Relaxed structures from a DFT study of these cases:
- atomic C on the N-terminated ε-TaN(10-11) surface; 1.2 C atoms/nm²
- subsurface interstitial C under the N-terminated ε-TaN(10-11) surface; 1.2 C atoms/nm²
- inward diffusion of C at the N-terminated ε-TaN(10-11) surface; 1.2 C atoms/nm²
- outward diffusion of C at the N-terminated ε-TaN(10-11) surface; 1.2 C atoms/nm²
- the transition state for diffusion of C into the N-terminated ε-TaN(10-11) surface; 1.2 C atoms/nm²

They can include metastable forms, forms that only their symmetry keeps from distorting, and reference structures, such as a clean host or a free molecule. Many lattices were held, and may come from another functional. Learned potentials proposed many of the starting structures, and made any amorphous part.

A slab (1 C, 45 N and 45 Ta atoms), relaxed in rev-vdW-DF2 with the first 33 atoms held:
91
Lattice="9.488 0 0 -3.4012 8.8574 0 0 0 25.2" pbc="T T F"
N 0.359 2.33 5.5
N 5.551 5.282 5.5
N 1.255 8.235 5.5
Ta 6.535 0.306 6.053
Ta 2.239 3.258 6.053
Ta -2.057 6.211 6.053
Ta 0.359 0.523 6.462
N 7.238 2.316 6.462
Ta 5.551 3.475 6.462
N 2.942 5.268 6.462
Ta 1.254 6.428 6.462
N -1.355 8.221 6.462
Ta 3.671 0.74 6.87
Ta -0.625 3.692 6.87
Ta 4.566 6.645 6.87
N 3.864 2.828 7.423
N -0.433 5.78 7.423
N 4.759 8.732 7.423
N 5.551 0.68 7.949
N 1.254 3.633 7.949
N 6.446 6.585 7.949
Ta 7.431 1.608 8.502
Ta 3.134 4.561 8.502
Ta -1.162 7.513 8.502
N 2.942 0.666 8.91
Ta 1.254 1.825 8.91
N -1.355 3.619 8.91
Ta 6.446 4.778 8.91
N 3.837 6.571 8.91
Ta 2.15 7.73 8.91
Ta 4.566 2.043 9.318
Ta 0.27 4.995 9.318
Ta 5.462 7.948 9.318
N -0.427 1.177 9.879
N 4.761 4.132 9.876
N 0.466 7.087 9.88
N 6.447 1.98 10.404
N 2.148 4.931 10.407
N -2.146 7.887 10.407
Ta 8.33 2.913 10.948
Ta 4.028 5.868 10.949
Ta -0.266 8.824 10.955
Ta 6.447 0.178 11.362
N 3.84 1.973 11.373
Ta 2.155 3.127 11.362
N -0.456 4.923 11.364
Ta -2.143 6.081 11.359
N 4.731 7.879 11.366
Ta 0.275 0.394 11.781
Ta 5.466 3.349 11.769
Ta 1.165 6.302 11.775
N 0.472 2.485 12.326
N 5.654 5.441 12.315
N 1.358 8.397 12.326
N 7.349 3.293 12.837
N 2.159 0.336 12.874
N 3.046 6.233 12.852
Ta 4.045 1.264 13.429
Ta -0.264 4.219 13.411
Ta 4.917 7.171 13.413
N 9.032 0.316 13.821
Ta 7.352 1.484 13.806
N 4.748 3.264 13.809
Ta 3.053 4.426 13.817
N 0.437 6.218 13.808
Ta -1.258 7.368 13.803
Ta 1.147 1.687 14.241
Ta 6.368 4.658 14.208
Ta 2.044 7.6 14.23
N 5.666 0.844 14.775
N 1.339 3.782 14.755
N 6.538 6.744 14.759
N -1.258 4.568 15.281
N 3.916 7.498 15.273
N 3.067 1.624 15.372
Ta 5.033 2.649 15.874
Ta 0.632 5.589 15.89
Ta 5.805 8.525 15.901
Ta 8.184 2.72 16.219
Ta 3.87 5.666 16.221
N 0.4 1.652 16.265
N 5.628 4.62 16.281
N 1.336 7.576 16.31
Ta -0.452 8.523 16.308
Ta 6.403 0.099 16.572
Ta 1.982 3.079 16.597
Ta -2.235 6.022 16.563
C 3.492 1.618 16.942
N 6.565 2.002 17.133
N 2.233 4.986 17.133
N -2.133 7.898 17.164

A slab (1 C, 45 N and 45 Ta atoms), relaxed in rev-vdW-DF2 with the first 33 atoms held:
91
Lattice="9.488 0 0 -3.4012 8.8574 0 0 0 25.2" pbc="T T F"
N 0.359 2.33 5.5
N 5.551 5.282 5.5
N 1.255 8.235 5.5
Ta 6.535 0.306 6.053
Ta 2.239 3.258 6.053
Ta -2.057 6.211 6.053
Ta 0.359 0.523 6.462
N 7.238 2.316 6.462
Ta 5.551 3.475 6.462
N 2.942 5.268 6.462
Ta 1.254 6.428 6.462
N -1.355 8.221 6.462
Ta 3.671 0.74 6.87
Ta -0.625 3.692 6.87
Ta 4.566 6.645 6.87
N 3.864 2.828 7.423
N -0.433 5.78 7.423
N 4.759 8.732 7.423
N 5.551 0.68 7.949
N 1.254 3.633 7.949
N 6.446 6.585 7.949
Ta 7.431 1.608 8.502
Ta 3.134 4.561 8.502
Ta -1.162 7.513 8.502
N 2.942 0.666 8.91
Ta 1.254 1.825 8.91
N -1.355 3.619 8.91
Ta 6.446 4.778 8.91
N 3.837 6.571 8.91
Ta 2.15 7.73 8.91
Ta 4.566 2.043 9.318
Ta 0.27 4.995 9.318
Ta 5.462 7.948 9.318
N -0.431 1.178 9.875
N 4.765 4.133 9.878
N 0.467 7.082 9.877
N 6.447 1.982 10.404
N 2.15 4.933 10.408
N -2.148 7.885 10.404
Ta -0.266 8.819 10.945
Ta 8.326 2.918 10.951
Ta 4.031 5.866 10.956
Ta 6.45 0.175 11.357
N 3.842 1.973 11.355
Ta 2.153 3.126 11.361
N -0.457 4.929 11.37
Ta -2.141 6.085 11.373
N 4.731 7.872 11.369
Ta 0.267 0.393 11.772
Ta 5.469 3.351 11.778
Ta 1.168 6.304 11.781
N 0.46 2.492 12.311
N 5.66 5.438 12.331
N 1.362 8.39 12.316
N 2.15 0.334 12.838
N 7.347 3.29 12.85
N 3.048 6.235 12.857
Ta 4.033 1.271 13.387
Ta -0.263 4.229 13.424
Ta 4.924 7.167 13.429
N 9.032 0.314 13.808
Ta 7.348 1.479 13.808
N 4.741 3.264 13.83
Ta 3.053 4.428 13.821
N 0.44 6.232 13.834
Ta -1.247 7.382 13.804
Ta 1.15 1.718 14.199
Ta 6.357 4.641 14.241
Ta 2.052 7.609 14.234
N 5.66 0.841 14.78
N 1.352 3.79 14.765
N 6.561 6.744 14.772
N 3.004 1.61 15.155
N -1.241 4.559 15.311
N 3.932 7.507 15.297
Ta 4.948 2.569 15.932
Ta 0.682 5.58 15.901
Ta 5.867 8.534 15.898
Ta 8.19 2.687 16.207
Ta 3.879 5.65 16.233
N 0.441 1.666 16.273
N 5.616 4.593 16.288
N 1.34 7.6 16.316
Ta -0.366 8.765 16.384
Ta 6.398 0.083 16.584
Ta 2.139 2.915 16.648
Ta -2.205 6.054 16.578
N 6.586 1.991 17.113
N 2.266 4.922 17.112
N -2.055 7.939 17.134
C 3.572 1.667 17.478

A slab (1 C, 45 N and 45 Ta atoms), relaxed in rev-vdW-DF2 with the first 33 atoms held:
91
Lattice="9.488 0 0 -3.4012 8.8574 0 0 0 25.2" pbc="T T F"
N 0.359 2.33 5.5
N 5.551 5.282 5.5
N 1.255 8.235 5.5
Ta 6.535 0.306 6.053
Ta 2.239 3.258 6.053
Ta -2.057 6.211 6.053
Ta 0.359 0.523 6.462
N 7.238 2.316 6.462
Ta 5.551 3.475 6.462
N 2.942 5.268 6.462
Ta 1.254 6.428 6.462
N -1.355 8.221 6.462
Ta 3.671 0.74 6.87
Ta -0.625 3.692 6.87
Ta 4.566 6.645 6.87
N 3.864 2.828 7.423
N -0.433 5.78 7.423
N 4.759 8.732 7.423
N 5.551 0.68 7.949
N 1.254 3.633 7.949
N 6.446 6.585 7.949
Ta 7.431 1.608 8.502
Ta 3.134 4.561 8.502
Ta -1.162 7.513 8.502
N 2.942 0.666 8.91
Ta 1.254 1.825 8.91
N -1.355 3.619 8.91
Ta 6.446 4.778 8.91
N 3.837 6.571 8.91
Ta 2.15 7.73 8.91
Ta 4.566 2.043 9.318
Ta 0.27 4.995 9.318
Ta 5.462 7.948 9.318
N -0.429 1.181 9.88
N 4.765 4.13 9.879
N 0.465 7.084 9.874
N 6.447 1.984 10.407
N 2.151 4.932 10.403
N -2.148 7.882 10.407
Ta 4.034 5.866 10.948
Ta -0.27 8.818 10.949
Ta 8.329 2.92 10.957
Ta 6.45 0.177 11.355
N 3.835 1.974 11.366
Ta 2.149 3.129 11.363
N -0.457 4.927 11.369
Ta -2.143 6.077 11.363
N 4.735 7.876 11.363
Ta 0.271 0.394 11.776
Ta 5.466 3.349 11.783
Ta 1.172 6.303 11.766
N 0.465 2.484 12.326
N 5.662 5.439 12.326
N 1.359 8.394 12.31
N 3.054 6.245 12.835
N 2.15 0.314 12.855
N 7.35 3.288 12.87
Ta 4.02 1.262 13.41
Ta -0.241 4.217 13.439
Ta 4.922 7.175 13.413
N 9.026 0.313 13.807
Ta 7.335 1.467 13.804
N 4.732 3.266 13.821
Ta 3.056 4.439 13.811
N 0.468 6.223 13.802
Ta -1.247 7.361 13.822
Ta 1.15 1.689 14.233
Ta 2.072 7.615 14.202
Ta 6.341 4.638 14.256
N 5.638 0.84 14.757
N 1.375 3.79 14.778
N 6.508 6.747 14.768
N 3.024 1.585 15.267
N 3.93 7.525 15.286
C -1.228 4.608 15.376
Ta 4.901 2.624 15.9
Ta 0.727 5.61 15.862
Ta 5.818 8.555 15.894
Ta 3.874 5.678 16.23
Ta -0.434 8.612 16.216
N 0.447 1.692 16.311
Ta 8.126 2.591 16.302
N 5.58 4.61 16.284
N 1.329 7.576 16.271
Ta 6.348 0.114 16.561
Ta 2.133 3.053 16.567
Ta 7.156 6.041 16.587
N -0.86 4.54 16.852
N -2.072 7.952 17.129
N 6.444 1.992 17.166
N 2.249 4.938 17.15

A slab (1 C, 45 N and 45 Ta atoms), relaxed in rev-vdW-DF2 with the first 33 atoms held:
91
Lattice="9.488 0 0 -3.4012 8.8574 0 0 0 25.2" pbc="T T F"
N 0.359 2.33 5.5
N 5.551 5.282 5.5
N 1.255 8.235 5.5
Ta 6.535 0.306 6.053
Ta 2.239 3.258 6.053
Ta -2.057 6.211 6.053
Ta 0.359 0.523 6.462
N 7.238 2.316 6.462
Ta 5.551 3.475 6.462
N 2.942 5.268 6.462
Ta 1.254 6.428 6.462
N -1.355 8.221 6.462
Ta 3.671 0.74 6.87
Ta -0.625 3.692 6.87
Ta 4.566 6.645 6.87
N 3.864 2.828 7.423
N -0.433 5.78 7.423
N 4.759 8.732 7.423
N 5.551 0.68 7.949
N 1.254 3.633 7.949
N 6.446 6.585 7.949
Ta 7.431 1.608 8.502
Ta 3.134 4.561 8.502
Ta -1.162 7.513 8.502
N 2.942 0.666 8.91
Ta 1.254 1.825 8.91
N -1.355 3.619 8.91
Ta 6.446 4.778 8.91
N 3.837 6.571 8.91
Ta 2.15 7.73 8.91
Ta 4.566 2.043 9.318
Ta 0.27 4.995 9.318
Ta 5.462 7.948 9.318
N -0.406 1.174 9.821
N 4.76 4.137 9.878
N 0.472 7.087 9.88
N 6.389 2.013 10.358
N 2.144 4.937 10.408
N -2.136 7.877 10.396
Ta 8.314 2.945 10.972
Ta 4.032 5.852 10.963
Ta -0.26 8.826 10.967
Ta 6.43 0.139 11.31
N 3.851 1.976 11.385
Ta 2.178 3.144 11.379
N -0.444 4.951 11.392
Ta -2.141 6.089 11.382
N 4.747 7.785 11.359
Ta 0.295 0.373 11.813
Ta 5.473 3.371 11.792
Ta 1.175 6.316 11.793
C 7.947 1.232 12.04
N 1.358 8.397 12.348
N 0.543 2.546 12.375
N 5.662 5.449 12.351
N 2.183 0.355 12.887
N 7.327 3.387 12.936
N 3.058 6.251 12.873
Ta 4.05 1.277 13.448
Ta -0.253 4.237 13.456
Ta 4.953 7.175 13.454
Ta 3.078 4.449 13.839
N 0.452 6.233 13.841
Ta -1.226 7.399 13.844
Ta 7.391 1.532 13.943
N 4.753 3.282 13.851
N 9.095 0.288 13.96
Ta 1.182 1.713 14.268
Ta 6.36 4.683 14.272
Ta 2.07 7.613 14.256
N 5.654 0.845 14.813
N 1.381 3.808 14.791
N 6.577 6.756 14.82
N 3.055 1.619 15.34
N 3.949 7.525 15.344
N -1.237 4.576 15.352
Ta 4.962 2.662 15.933
Ta 0.676 5.611 15.925
Ta 5.872 8.562 15.973
Ta 8.208 2.75 16.339
N 5.635 4.646 16.339
Ta 3.898 5.68 16.269
N 1.346 7.592 16.321
Ta -0.397 8.62 16.268
N 0.46 1.702 16.355
Ta 6.38 0.136 16.603
Ta 2.089 3.108 16.592
Ta -2.191 6.041 16.611
N 6.532 2.041 17.161
N 2.246 5.007 17.158
N -2.025 7.938 17.183

A slab (1 C, 45 N and 45 Ta atoms), relaxed in rev-vdW-DF2 with the first 33 atoms held:
91
Lattice="9.488 0 0 -3.4012 8.8574 0 0 0 25.2" pbc="T T F"
N 0.359 2.33 5.5
N 5.551 5.282 5.5
N 1.255 8.235 5.5
Ta 6.535 0.306 6.053
Ta 2.239 3.258 6.053
Ta -2.057 6.211 6.053
Ta 0.359 0.523 6.462
N 7.238 2.316 6.462
Ta 5.551 3.475 6.462
N 2.942 5.268 6.462
Ta 1.254 6.428 6.462
N -1.355 8.221 6.462
Ta 3.671 0.74 6.87
Ta -0.625 3.692 6.87
Ta 4.566 6.645 6.87
N 3.864 2.828 7.423
N -0.433 5.78 7.423
N 4.759 8.732 7.423
N 5.551 0.68 7.949
N 1.254 3.633 7.949
N 6.446 6.585 7.949
Ta 7.431 1.608 8.502
Ta 3.134 4.561 8.502
Ta -1.162 7.513 8.502
N 2.942 0.666 8.91
Ta 1.254 1.825 8.91
N -1.355 3.619 8.91
Ta 6.446 4.778 8.91
N 3.837 6.571 8.91
Ta 2.15 7.73 8.91
Ta 4.566 2.043 9.318
Ta 0.27 4.995 9.318
Ta 5.462 7.948 9.318
N -0.433 1.174 9.881
N 4.766 4.134 9.885
N 0.457 7.09 9.865
N 2.173 4.952 10.333
N 6.445 1.977 10.412
N -2.144 7.888 10.405
Ta 8.326 2.913 10.963
Ta 4.033 5.885 10.961
Ta -0.26 8.826 10.965
Ta 2.13 3.094 11.312
N -0.523 4.936 11.331
Ta 6.45 0.177 11.377
N 3.847 1.967 11.38
Ta -2.165 6.09 11.366
N 4.74 7.885 11.373
Ta 0.27 0.385 11.789
Ta 5.457 3.349 11.793
Ta 1.178 6.326 11.784
N 0.423 2.408 12.342
N 5.657 5.443 12.348
N 1.366 8.416 12.361
C 1.573 4.505 12.638
N 2.158 0.345 12.872
N 7.333 3.29 12.859
N 3.126 6.324 12.894
Ta 4.037 1.28 13.451
Ta -0.279 4.206 13.466
Ta 4.949 7.19 13.452
Ta 7.363 1.488 13.833
Ta -1.243 7.407 13.849
N 9.039 0.318 13.852
N 4.757 3.27 13.85
Ta 3.108 4.479 13.925
N 0.419 6.286 13.909
Ta 1.159 1.695 14.276
Ta 6.359 4.656 14.261
Ta 2.075 7.617 14.261
N 5.671 0.852 14.791
N 6.559 6.748 14.807
N 1.353 3.758 14.916
N 3.049 1.612 15.353
N -1.256 4.571 15.362
N 3.951 7.525 15.351
Ta 4.968 2.653 15.933
Ta 5.848 8.561 15.939
Ta 0.659 5.619 15.951
N 0.431 1.673 16.348
Ta 8.183 2.711 16.268
N 5.631 4.65 16.342
Ta 3.895 5.688 16.332
N 1.338 7.604 16.324
Ta -0.414 8.622 16.277
Ta 6.383 0.148 16.593
Ta 2.088 3.073 16.639
Ta -2.212 6.049 16.603
N 6.534 2.048 17.161
N 2.228 4.987 17.184
N -2.072 7.948 17.167

A slab (1 C, 45 N and 45 Ta atoms), relaxed in rev-vdW-DF2 with the first 33 atoms held:
91
Lattice="9.488 0 0 -3.4012 8.8574 0 0 0 25.2" pbc="T T F"
N 0.359 2.33 5.5
N 5.551 5.282 5.5
N 1.255 8.235 5.5
Ta 6.535 0.306 6.053
Ta 2.239 3.258 6.053
Ta -2.057 6.211 6.053
Ta 0.359 0.523 6.462
N 7.238 2.316 6.462
Ta 5.551 3.475 6.462
N 2.942 5.268 6.462
Ta 1.254 6.428 6.462
N -1.355 8.221 6.462
Ta 3.671 0.74 6.87
Ta -0.625 3.692 6.87
Ta 4.566 6.645 6.87
N 3.864 2.828 7.423
N -0.433 5.78 7.423
N 4.759 8.732 7.423
N 5.551 0.68 7.949
N 1.254 3.633 7.949
N 6.446 6.585 7.949
Ta 7.431 1.608 8.502
Ta 3.134 4.561 8.502
Ta -1.162 7.513 8.502
N 2.942 0.666 8.91
Ta 1.254 1.825 8.91
N -1.355 3.619 8.91
Ta 6.446 4.778 8.91
N 3.837 6.571 8.91
Ta 2.15 7.73 8.91
Ta 4.566 2.043 9.318
Ta 0.27 4.995 9.318
Ta 5.462 7.948 9.318
N -0.43 1.18 9.878
N 4.757 4.132 9.878
N 0.468 7.089 9.882
N 6.442 1.978 10.41
N 2.152 4.934 10.404
N -2.149 7.893 10.405
Ta 8.324 2.912 10.958
Ta 4.015 5.875 10.954
Ta -0.271 8.825 10.961
N -0.41 4.904 11.308
Ta -2.161 6.053 11.332
Ta 6.447 0.174 11.367
N 3.833 1.981 11.372
Ta 2.144 3.134 11.368
N 4.733 7.88 11.375
Ta 0.274 0.396 11.786
Ta 5.458 3.355 11.785
Ta 1.177 6.306 11.792
N 0.462 2.478 12.328
N 5.572 5.44 12.31
N 1.36 8.405 12.335
N 7.322 3.215 12.839
N 2.156 0.366 12.863
N 3.05 6.258 12.864
C -1.708 5.608 13.269
Ta 4.027 1.278 13.43
Ta -0.235 4.229 13.43
Ta 4.923 7.181 13.453
N 9.04 0.325 13.838
Ta 7.35 1.473 13.83
N 4.713 3.264 13.834
Ta 3.051 4.45 13.831
N 0.528 6.27 13.871
Ta -1.21 7.458 13.911
Ta 1.165 1.711 14.248
Ta 2.085 7.636 14.25
Ta 6.304 4.652 14.288
N 5.647 0.862 14.791
N 1.371 3.808 14.801
N 6.494 6.823 14.878
N 3.038 1.609 15.336
N 3.932 7.538 15.342
N -1.201 4.562 15.558
Ta 4.924 2.656 15.939
Ta 0.673 5.644 15.916
Ta 5.841 8.603 15.949
N 0.446 1.723 16.323
Ta 8.151 2.681 16.27
Ta 3.87 5.681 16.26
N 1.342 7.62 16.328
Ta -0.407 8.656 16.321
N 5.596 4.648 16.355
Ta 6.361 0.155 16.591
Ta 2.098 3.102 16.588
Ta -2.248 6.089 16.608
N 6.489 2.049 17.169
N 2.216 4.998 17.159
N -2.084 7.987 17.189

A slab (1 C, 45 N and 45 Ta atoms), relaxed in rev-vdW-DF2 with the first 33 atoms held:
91
Lattice="9.488 0 0 -3.4012 8.8574 0 0 0 25.2" pbc="T T F"
N 0.359 2.33 5.5
N 5.551 5.282 5.5
N 1.255 8.235 5.5
Ta 6.535 0.306 6.053
Ta 2.239 3.258 6.053
Ta -2.057 6.211 6.053
Ta 0.359 0.523 6.462
N 7.238 2.316 6.462
Ta 5.551 3.475 6.462
N 2.942 5.268 6.462
Ta 1.254 6.428 6.462
N -1.355 8.221 6.462
Ta 3.671 0.74 6.87
Ta -0.625 3.692 6.87
Ta 4.566 6.645 6.87
N 3.864 2.828 7.423
N -0.433 5.78 7.423
N 4.759 8.732 7.423
N 5.551 0.68 7.949
N 1.254 3.633 7.949
N 6.446 6.585 7.949
Ta 7.431 1.608 8.502
Ta 3.134 4.561 8.502
Ta -1.162 7.513 8.502
N 2.942 0.666 8.91
Ta 1.254 1.825 8.91
N -1.355 3.619 8.91
Ta 6.446 4.778 8.91
N 3.837 6.571 8.91
Ta 2.15 7.73 8.91
Ta 4.566 2.043 9.318
Ta 0.27 4.995 9.318
Ta 5.462 7.948 9.318
N -0.434 1.183 9.873
N 4.765 4.131 9.882
N 0.468 7.081 9.875
N 6.451 1.968 10.414
N 2.146 4.94 10.407
N -2.149 7.883 10.397
Ta 8.323 2.916 10.949
Ta -0.252 8.822 10.934
Ta 4.024 5.866 10.961
Ta 2.164 3.136 11.348
Ta 6.473 0.166 11.384
N 3.848 1.973 11.358
N -0.476 4.931 11.366
Ta -2.165 6.075 11.354
N 4.75 7.853 11.381
Ta 0.28 0.396 11.779
Ta 5.468 3.334 11.778
Ta 1.146 6.307 11.788
N 0.46 2.52 12.278
N 5.646 5.414 12.335
N 1.368 8.396 12.328
N 2.176 0.364 12.768
N 7.352 3.244 12.868
N 3.018 6.242 12.862
Ta 4.017 1.265 13.414
Ta -0.29 4.244 13.428
Ta 4.905 7.133 13.461
N 4.718 3.249 13.811
Ta 3.055 4.441 13.818
N 0.387 6.256 13.83
Ta -1.341 7.381 13.776
Ta 7.395 1.445 13.876
C 9.22 0.222 13.962
Ta 1.201 1.877 14.15
Ta 6.342 4.578 14.245
Ta 2.024 7.603 14.244
N 1.014 0.019 14.838
N 5.647 0.828 14.765
N 1.354 3.886 14.794
N 6.48 6.603 14.785
N 3.029 1.63 15.304
N -1.265 4.518 15.329
N 3.848 7.463 15.369
Ta 4.904 2.619 15.898
Ta 0.616 5.638 15.904
Ta 5.617 8.393 16.121
Ta 8.107 2.675 16.295
N 5.603 4.555 16.306
Ta 3.879 5.627 16.279
N 1.192 7.628 16.284
Ta -0.565 8.622 16.264
N 0.415 1.892 16.539
Ta 6.245 0.143 16.63
Ta 2.067 3.11 16.607
Ta -2.279 5.987 16.595
N 6.43 2.019 17.187
N 2.175 5.01 17.163
N -2.149 7.847 17.244

A slab (1 C, 45 N and 45 Ta atoms), relaxed in rev-vdW-DF2 with the first 33 atoms held:
91
Lattice="9.488 0 0 -3.4012 8.8574 0 0 0 25.2" pbc="T T F"
N 0.359 2.33 5.5
N 5.551 5.282 5.5
N 1.255 8.235 5.5
Ta 6.535 0.306 6.053
Ta 2.239 3.258 6.053
Ta -2.057 6.211 6.053
Ta 0.359 0.523 6.462
N 7.238 2.316 6.462
Ta 5.551 3.475 6.462
N 2.942 5.268 6.462
Ta 1.254 6.428 6.462
N -1.355 8.221 6.462
Ta 3.671 0.74 6.87
Ta -0.625 3.692 6.87
Ta 4.566 6.645 6.87
N 3.864 2.828 7.423
N -0.433 5.78 7.423
N 4.759 8.732 7.423
N 5.551 0.68 7.949
N 1.254 3.633 7.949
N 6.446 6.585 7.949
Ta 7.431 1.608 8.502
Ta 3.134 4.561 8.502
Ta -1.162 7.513 8.502
N 2.942 0.666 8.91
Ta 1.254 1.825 8.91
N -1.355 3.619 8.91
Ta 6.446 4.778 8.91
N 3.837 6.571 8.91
Ta 2.15 7.73 8.91
Ta 4.566 2.043 9.318
Ta 0.27 4.995 9.318
Ta 5.462 7.948 9.318
N -0.428 1.178 9.876
N 4.761 4.131 9.876
N 0.467 7.083 9.879
N 6.445 1.98 10.403
N 2.146 4.932 10.405
N -2.144 7.882 10.404
Ta 4.026 5.868 10.948
Ta 8.329 2.916 10.952
Ta -0.262 8.819 10.956
Ta 6.443 0.175 11.361
N 3.838 1.971 11.374
Ta 2.153 3.128 11.361
N -0.457 4.923 11.372
Ta -2.142 6.081 11.362
N 4.728 7.88 11.359
Ta 0.279 0.394 11.769
Ta 5.462 3.35 11.772
Ta 1.165 6.301 11.782
N 0.47 2.482 12.324
N 5.655 5.443 12.314
N 1.362 8.387 12.335
N 7.345 3.299 12.846
N 2.167 0.321 12.853
N 3.041 6.248 12.855
Ta 4.045 1.263 13.429
Ta -0.26 4.21 13.426
Ta 4.916 7.175 13.397
N 9.033 0.316 13.785
Ta 7.358 1.484 13.793
N 4.733 3.282 13.812
Ta 3.042 4.436 13.811
N 0.444 6.195 13.822
Ta -1.233 7.379 13.832
Ta 1.178 1.673 14.227
Ta 6.347 4.659 14.218
Ta 2.035 7.595 14.275
N 5.672 0.848 14.749
N 6.534 6.733 14.743
N 1.365 3.738 14.763
N 3.937 7.538 15.244
N 3.078 1.588 15.316
N -1.253 4.574 15.324
Ta 4.971 2.67 15.883
Ta 0.703 5.542 15.906
Ta 5.813 8.532 15.861
Ta 8.209 2.718 16.219
Ta 3.825 5.713 16.245
N 0.436 1.649 16.278
N 5.588 4.665 16.269
Ta -0.543 8.584 16.326
Ta -2.305 6.023 16.549
Ta 6.443 0.177 16.552
Ta 2.107 3.026 16.562
C 1.56 7.521 16.596
N 6.544 2.084 17.128
N 2.248 4.897 17.143
N -2.219 7.92 17.157
N 0.439 7.128 17.328

A slab (1 C, 45 N and 45 Ta atoms), relaxed in rev-vdW-DF2 with the first 33 atoms held:
91
Lattice="9.488 0 0 -3.4012 8.8574 0 0 0 25.2" pbc="T T F"
N 0.359 2.33 5.5
N 5.551 5.282 5.5
N 1.255 8.235 5.5
Ta 6.535 0.306 6.053
Ta 2.239 3.258 6.053
Ta -2.057 6.211 6.053
Ta 0.359 0.523 6.462
N 7.238 2.316 6.462
Ta 5.551 3.475 6.462
N 2.942 5.268 6.462
Ta 1.254 6.428 6.462
N -1.355 8.221 6.462
Ta 3.671 0.74 6.87
Ta -0.625 3.692 6.87
Ta 4.566 6.645 6.87
N 3.864 2.828 7.423
N -0.433 5.78 7.423
N 4.759 8.732 7.423
N 5.551 0.68 7.949
N 1.254 3.633 7.949
N 6.446 6.585 7.949
Ta 7.431 1.608 8.502
Ta 3.134 4.561 8.502
Ta -1.162 7.513 8.502
N 2.942 0.666 8.91
Ta 1.254 1.825 8.91
N -1.355 3.619 8.91
Ta 6.446 4.778 8.91
N 3.837 6.571 8.91
Ta 2.15 7.73 8.91
Ta 4.566 2.043 9.318
Ta 0.27 4.995 9.318
Ta 5.462 7.948 9.318
N -0.429 1.179 9.877
N 4.764 4.13 9.88
N 0.466 7.084 9.875
N 6.445 1.982 10.405
N 2.151 4.931 10.403
N -2.149 7.884 10.405
Ta -0.265 8.821 10.949
Ta 8.326 2.917 10.951
Ta 4.033 5.867 10.953
Ta 6.45 0.175 11.355
N 3.839 1.972 11.368
Ta 2.156 3.128 11.362
N -0.46 4.928 11.364
Ta -2.15 6.079 11.363
N 4.734 7.877 11.371
Ta 0.271 0.398 11.774
Ta 5.465 3.349 11.784
Ta 1.172 6.303 11.769
N 0.465 2.488 12.319
N 5.656 5.435 12.331
N 1.365 8.393 12.315
N 2.154 0.337 12.844
N 7.348 3.291 12.848
N 3.055 6.229 12.846
Ta 4.029 1.262 13.418
Ta -0.263 4.221 13.415
Ta 4.935 7.167 13.428
N 9.026 0.318 13.814
Ta 7.345 1.485 13.806
N 4.738 3.265 13.827
Ta 3.045 4.422 13.805
N 0.444 6.223 13.795
Ta -1.236 7.389 13.802
Ta 1.153 1.698 14.225
Ta 2.068 7.592 14.218
Ta 6.357 4.662 14.26
N 5.658 0.816 14.746
N 1.355 3.792 14.754
N 6.558 6.756 14.779
N 3.024 1.587 15.297
N -1.231 4.583 15.291
N 3.948 7.49 15.321
Ta 4.903 2.614 15.897
Ta 0.676 5.616 15.88
Ta 5.845 8.586 15.889
Ta 8.11 2.717 16.227
Ta -0.425 8.589 16.211
N 0.393 1.712 16.266
Ta 3.822 5.673 16.318
N 1.348 7.574 16.279
C 5.637 4.56 16.393
Ta 6.355 0.117 16.555
Ta 2.051 3.089 16.56
Ta -2.178 6.038 16.586
N 6.492 1.99 17.133
N -2.097 8.008 17.102
N 2.156 4.961 17.165
N 5.551 5.58 17.438

A slab (1 C, 45 N and 45 Ta atoms), relaxed in rev-vdW-DF2 with the first 33 atoms held:
91
Lattice="9.488 0 0 -3.4012 8.8574 0 0 0 25.2" pbc="T T F"
N 0.359 2.33 5.5
N 5.551 5.282 5.5
N 1.255 8.235 5.5
Ta 6.535 0.306 6.053
Ta 2.239 3.258 6.053
Ta -2.057 6.211 6.053
Ta 0.359 0.523 6.462
N 7.238 2.316 6.462
Ta 5.551 3.475 6.462
N 2.942 5.268 6.462
Ta 1.254 6.428 6.462
N -1.355 8.221 6.462
Ta 3.671 0.74 6.87
Ta -0.625 3.692 6.87
Ta 4.566 6.645 6.87
N 3.864 2.828 7.423
N -0.433 5.78 7.423
N 4.759 8.732 7.423
N 5.551 0.68 7.949
N 1.254 3.633 7.949
N 6.446 6.585 7.949
Ta 7.431 1.608 8.502
Ta 3.134 4.561 8.502
Ta -1.162 7.513 8.502
N 2.942 0.666 8.91
Ta 1.254 1.825 8.91
N -1.355 3.619 8.91
Ta 6.446 4.778 8.91
N 3.837 6.571 8.91
Ta 2.15 7.73 8.91
Ta 4.566 2.043 9.318
Ta 0.27 4.995 9.318
Ta 5.462 7.948 9.318
N -0.425 1.184 9.883
N 4.764 4.13 9.878
N 0.459 7.086 9.875
N 6.446 1.984 10.41
N 2.145 4.93 10.406
N -2.145 7.886 10.405
Ta 4.027 5.864 10.948
Ta 8.322 2.914 10.967
Ta -0.284 8.832 10.952
Ta 6.44 0.148 11.346
N 4.782 7.858 11.307
N 3.838 1.983 11.374
Ta 2.151 3.131 11.376
N -0.466 4.93 11.371
Ta -2.152 6.085 11.367
Ta 0.284 0.398 11.797
Ta 5.471 3.343 11.792
Ta 1.156 6.306 11.773
N 0.466 2.495 12.342
N 5.654 5.423 12.318
N 1.279 8.407 12.295
N 3.011 6.173 12.798
N 2.159 0.355 12.864
N 7.349 3.3 12.884
C 3.506 8.525 13.302
Ta 4.03 1.291 13.448
Ta -0.271 4.229 13.432
Ta 4.968 7.151 13.427
N 4.74 3.303 13.846
Ta 3.049 4.45 13.815
N 0.405 6.22 13.82
Ta -1.26 7.407 13.839
N 9.145 0.339 13.894
Ta 7.386 1.516 13.933
Ta 1.986 7.608 14.249
Ta 1.196 1.729 14.256
Ta 6.355 4.678 14.252
N 1.367 3.825 14.791
N 5.574 0.931 14.884
N 6.548 6.775 14.856
N 3.047 1.652 15.344
N -1.254 4.561 15.318
Ta 4.958 2.713 15.936
Ta 0.658 5.605 15.916
Ta 5.92 8.544 15.945
Ta -0.391 8.634 16.243
N 0.464 1.688 16.349
Ta 8.213 2.765 16.312
N 5.608 4.72 16.341
Ta 3.895 5.829 16.3
N 1.339 7.596 16.314
Ta 6.358 0.115 16.643
Ta 2.095 3.148 16.598
Ta -2.13 6.02 16.616
N 2.267 5.042 17.142
N 4.405 7.647 17.094
N 6.558 2.041 17.178
N -1.994 7.911 17.182
